Simulation summary

r²SCAN+rVV10 gives MoF6 adsorbed on a full inhibitor layer of butanethiol (bound by BuSH → C4H9S* + ½ H2; 5.9 per nm²), less one molecule per cell, on clean Mo(110) surface (1.54 nm² cell) a shortest distance from the molecule's Mo to the surface's Mo of 2.60 Å, a height of the precursor's Mo above the undisturbed layer's top heavy atom of -4.7 Å and a net Bader charge of the adsorbed molecule of -2.42 e.